crystal & case & method & remark & result \\
\hline
formation of Si(OH)2(CH2CH3)(OP(O)(OH)2) and SiH3(OH) from Si(OH)2(OSiH3)(CH2CH3) and H3PO4 in water & undissociated molecules at 1 mol/L in pure water, no explicit solvent & r2SCAN-D4/SMD//B3LYP-D4 & checked against only a few measurements & Gibbs free energy of reaction at 25 °C 7.1 kJ/mol \\
the aqueous reaction HBr + Al(OH)2(SbH2)(H2O) → AlBr(OH)2(H2O) + SbH3 & undissociated molecules at 1 mol/L in pure water, no explicit solvent & ωB97M-V/C-PCM//B3LYP-D4 & checked against only a few measurements & Gibbs free energy of reaction at 25 °C -118.3 kJ/mol \\
reaction of CH3C(O)OOH with GeF2(SiH3)2 in water to give CH3COOH and GeF2(SiH3)(OSiH3) & undissociated molecules at 1 mol/L in pure water, no explicit solvent & r2SCAN-D4/SMD//B3LYP-D4 & checked against only a few measurements & Gibbs free energy of reaction at 25 °C -434.6 kJ/mol \\
reaction of HCl with InCl2(PH2)(H2O) in water to give PH3 and InCl3(H2O) & undissociated molecules at 1 mol/L in pure water, no explicit solvent & r2SCAN-D4/SMD//B3LYP-D4 & checked against only a few measurements & Gibbs free energy of reaction at 25 °C -47.2 kJ/mol \\
aqueous reaction H2O + [BF2(OH)(OSiH3)]⁻ → [BF2(OH)2]⁻ + SiH3(OH) & undissociated molecules at 1 mol/L in pure water, no explicit solvent & ωB97M-V/C-PCM//B3LYP-D4 & checked against only a few measurements & Gibbs free energy of reaction at 25 °C 9.2 kJ/mol \\
reaction of H2O2 with GeH2(OH)(GeH3) in water to give H2O and GeH(OH)2(GeH3) & undissociated molecules at 1 mol/L in pure water, no explicit solvent & ωB97M-V/C-PCM//B3LYP-D4 & checked against only a few measurements & Gibbs free energy of reaction at 25 °C -370.7 kJ/mol \\
reaction producing Ga(OH)2(OOH)(H2O) plus In(OH)3(H2O) from In(OH)2(OGa(OH)2(H2O))(H2O) and H2O2 in aqueous medium & undissociated molecules at 1 mol/L in pure water, no explicit solvent & LC-ωPBE-D3(BJ)/SMD//B3LYP-D4 & checked against only a few measurements & Gibbs free energy of reaction at 25 °C 46.6 kJ/mol \\
the aqueous reaction H2O2 + GeF3(SnH3) → H2O + GeF3(OSnH3) & undissociated molecules at 1 mol/L in pure water, no explicit solvent & PBE0-D3(BJ)/SMD//B3LYP-D4 & checked against only a few measurements & Gibbs free energy of reaction at 25 °C -307.5 kJ/mol \\
reaction of HF with GeF2(SiH3)2 in water to give GeF3(SiH3) and SiH4 & undissociated molecules at 1 mol/L in pure water, no explicit solvent & ωB97M-V/SMD//B3LYP-D4 & checked against only a few measurements; the continuum hydrates HF too weakly & Gibbs free energy of reaction at 25 °C -58.6 kJ/mol; ΔE_elec of reaction -50.9 kJ/mol \\
solution-phase reaction H2O + Hf(OH)3(OHf(OH)3) → Hf(OH)4 + Hf(OH)4 (solvent: water) & undissociated molecules at 1 mol/L in pure water, no explicit solvent & ωB97M-V/C-PCM//B3LYP-D4 & checked against only a few measurements & Gibbs free energy of reaction at 25 °C 1.8 kJ/mol \\
reaction of H2O with Si(OH)3(OBF2) in water to give BF2(OH) and Si(OH)4 & undissociated molecules at 1 mol/L in pure water, no explicit solvent & ωB97M-V/C-PCM//B3LYP-D4 & checked against only a few measurements & Gibbs free energy of reaction at 25 °C -13.6 kJ/mol \\
aqueous reaction H3PO4 + Al(OH)2(OAlF(OH)(H2O))(H2O) → P(O)(OH)2(OAlF(OH)(H2O)) + Al(OH)3(H2O) & undissociated molecules at 1 mol/L in pure water, no explicit solvent & DLPNO-CCSD(T)/CBS//B3LYP-D4 plus ωB97M-V/SMD solvation & checked against only a few measurements & Gibbs free energy of reaction at 25 °C -2.4 kJ/mol \\
the aqueous reaction H2O + SiH2(OH)(SiH3) → SiH2(OH)2 + SiH4 & undissociated molecules at 1 mol/L in pure water, no explicit solvent & ωB97M-V/SMD//B3LYP-D4 & checked against only a few measurements & Gibbs free energy of reaction at 25 °C -119.4 kJ/mol; ΔE_elec of reaction -106.0 kJ/mol \\
solution-phase reaction Zr(OH)3(OZr(OH)3) + H2SO4 = Zr(OH)3(OS(O)2(OH)) + Zr(OH)4 (as written, in water) & undissociated molecules at 1 mol/L in pure water, no explicit solvent & ωB97M-V/C-PCM//B3LYP-D4 & checked against only a few measurements & Gibbs free energy of reaction at 25 °C 5.6 kJ/mol \\
the aqueous reaction H3PO4 + Al(OH)2(OAl(OH)2(H2O))(H2O) → P(O)(OH)2(OAl(OH)2(H2O)) + Al(OH)3(H2O) & undissociated molecules at 1 mol/L in pure water, no explicit solvent & DLPNO-CCSD(T)/CBS//B3LYP-D4 plus ωB97M-V/SMD solvation & checked against only a few measurements & Gibbs free energy of reaction at 25 °C -4.8 kJ/mol \\
reaction HF + Si(OH)3(OAs(OH)2) → As(OH)3 + SiF(OH)3 in aqueous solution & undissociated molecules at 1 mol/L in pure water, no explicit solvent & ωB97M-V/C-PCM//B3LYP-D4 & checked against only a few measurements & Gibbs free energy of reaction at 25 °C -38.4 kJ/mol \\
reaction of H2O2 with Si(OH)2(GeH3)2 in water to give H2O and Si(OH)2(GeH3)(OGeH3) & undissociated molecules at 1 mol/L in pure water, no explicit solvent & ωB97M-V/SMD//B3LYP-D4 & checked against only a few measurements & Gibbs free energy of reaction at 25 °C -470.1 kJ/mol; ΔE_elec of reaction -485.3 kJ/mol \\
reaction of SiH2F(SiH3) with H2O in water to give SiH2F(OH) and SiH4 & undissociated molecules at 1 mol/L in pure water, no explicit solvent & DLPNO-CCSD(T)/CBS//B3LYP-D4 plus ωB97M-V/SMD solvation & checked against only a few measurements & Gibbs free energy of reaction at 25 °C -116.6 kJ/mol \\
the aqueous reaction H2O + Ge(OH)2(GeH3)2 → GeH4 + Ge(OH)3(GeH3) & undissociated molecules at 1 mol/L in pure water, no explicit solvent & ωB97M-V/SMD//B3LYP-D4 & checked against only a few measurements & Gibbs free energy of reaction at 25 °C -26.6 kJ/mol; ΔE_elec of reaction -6.7 kJ/mol \\
reaction Si(CH3)3(NHSi(NH2)3) + H2O → Si(CH3)3(NH2) + Si(OH)(NH2)3 in aqueous solution & undissociated molecules at 1 mol/L in pure water, no explicit solvent & DLPNO-CCSD(T)/CBS//B3LYP-D4 plus ωB97M-V/SMD solvation & checked against only a few measurements & Gibbs free energy of reaction at 25 °C -41.1 kJ/mol \\
formation of Si(CH3)2(OSiH3)(OP(O)(OH)2) and SiH3(OH) from Si(CH3)2(OSiH3)2 and H3PO4 in water & undissociated molecules at 1 mol/L in pure water, no explicit solvent & PBE0-D3(BJ)/SMD//B3LYP-D4 & checked against only a few measurements & Gibbs free energy of reaction at 25 °C 5.4 kJ/mol \\
reaction of H3PO4 with S(GeH3)(GeH2OH) in water to give P(O)(OH)2(OGeH2OH) and SH(GeH3) & undissociated molecules at 1 mol/L in pure water, no explicit solvent & DLPNO-CCSD(T)/CBS//B3LYP-D4 plus ωB97M-V/SMD solvation & checked against only a few measurements & Gibbs free energy of reaction at 25 °C 3.7 kJ/mol \\
the aqueous reaction HCl + Si(OH)3(OGe(OH)3) → Si(OH)4 + GeCl(OH)3 & undissociated molecules at 1 mol/L in pure water, no explicit solvent & ωB97M-V/C-PCM//B3LYP-D4 & checked against only a few measurements & Gibbs free energy of reaction at 25 °C -22.0 kJ/mol \\
reaction of H2O2 with In(OH)2(AsH2)(H2O) in water to give H2O and In(OH)2(OAsH2)(H2O) & undissociated molecules at 1 mol/L in pure water, no explicit solvent & DLPNO-CCSD(T)/CBS//B3LYP-D4 plus ωB97M-V/SMD solvation & checked against only a few measurements & Gibbs free energy of reaction at 25 °C -273.3 kJ/mol \\